With RPBE at r²SCAN's lattice, we obtain for a complex of a Zn-on-Ga antisite defect and O-site N in IGZO (space group P2/m, No. 10) (Ga and Zn ordered in rows, charge +3, C1 symmetry, local vibrational mode: the highest of 3) (remark: its lab check passed, but had no case like this) a harmonic vibrational frequency of 1056 cm⁻¹.